Calculated properties

Crystal	Space group	Method	C44 [GPa]	Hill-averaged Poisson ratio	Longitudinal wave velocity of the polycrystalline aggregate [km s⁻¹]	vt (polycrystal) [km s⁻¹]	Debye characteristic temperature from elastic data [K]
RuCoSi	P4/nmm	MACE-MPA-0 (machine-learned potential)	103.0	0.344	5.863	2.860	416.3
cubic ScPtAgAl	F4̄3m, no. 216	DFT-HSE06	37.96	0.393	4.342	1.823	239.8